At the rev-vdW-DF2 level, RuCl2(CO)3 on RuAl(100) with Al termination and an H precoverage of 13.0 per nm² (cell cross-section 1.07 nm^2) (remark: the layer rearranges into a higher form than its reference, and a lower one may exist; it may split as it lands) shows a smallest bond length between Ru of the adsorbate and Al of the surface of 2.70 Å, a smallest bond length between O of the adsorbate and Al of the surface of 2.08 Å, a smallest bond length between Cl of the adsorbate and Al of the surface of 2.32 Å, a longest ruthenium-carbon bond length in the adsorbate of 2.03 Å, a longest carbon-oxygen bond length in the adsorbate of 1.19 Å and a longest ruthenium-chlorine bond length in the adsorbate of 2.55 Å.